Calculated properties

* amorphous InGaZnO4 (cooled at 3 K/ps), O atom (bonded to 3 In and 1 Ga at 1.98 to 2.34 Å), defect-free, quenched sample 5: HSE06 on r2SCAN geometries (remark: such values missed their lab check; a learned potential made the glass) electric quadrupole coupling constant C_Q of the O-17 nucleus -2.89 MHz